{"formula": "rock-salt AmP", "xc": "DFT (PBEsol)", "remark": "doubtful", "average DOS within approximately ±0.2 eV of the Fermi level [states/eV per atom]": 1.583}
{"formula": "W2VSe4Te2", "sg": "P3m1", "xc": "rev-vdW-DF2", "average DOS within approximately ±0.2 eV of the Fermi level [states/eV per atom]": 0.264, "spin polarization ratio near the Fermi energy [%]": -28.32, "largest atomic spin magnetic moment [μ_B]": 0.765}